Calculated properties

1. hydroxylated monoclinic HfO$_2$ ($\bar{1}$11) with terminal and bridging OH densities of 2.3 and 2.3 nm⁻² respectively, reaction O-H* + GaMe3 → O-GaMe2* + CH4 (first ligand exchange), simulation box cross-sectional area: 1.31 nm2: r2SCAN+rVV10 (remark: other bonds change too) length of the newly formed Ga–O bond in the product 1.85 Å